Computed values

Crystal	Symmetry	System	Theory	Remark	Result
In₂ScAlN₄	P3m1	-	SevenNet-0 (machine-learned potential)	without LO-TO splitting	highest zone-center phonon 658 cm-1
wurtzite CdS	-	under uniaxial strain of -1.6% in the [112̄0] direction	SevenNet-l3i5 (machine-learned potential)	-	energy relative to the unstrained cell 0.901 meV/atom; uniaxial stress, positive in tension -0.685 GPa
B₂NP	Cmm2	-	GFN1-xTB (tight binding)	-	hole mass (harmonic mean over directions) 0.494 m_e
CSi₁₅	Amm2	-	PET-OMAD-S (machine-learned potential)	-	shear modulus (Hill average) 55.30 GPa; Young's modulus (Hill average) 138.6 GPa
ZrO₂	P4₂/nmc	(110) plane strained biaxially by -0.75%	GGA-PBE	-	strain normal to the (110) plane 0.304 %
rock-salt TiN	Fm-3m	-	r²SCAN	without LO-TO splitting	highest zone-center phonon 520 cm-1
YHfCo11	Imm2	+3.38% shear strain between [001] and [010]	GGA-PBEsol	-	density of states within about 0.4 eV of the Fermi level 1.225 states/eV per atom; spin polarisation near the Fermi level -55.16 %; largest spin moment on one atom 1.621 μB; energy relative to the unstrained cell 2.304 meV/atom; shear stress 1.767 GPa
InGa₃Se₃S	P3m1	-	PBE0@PBE	-	calculated smallest direct gap 2.064 eV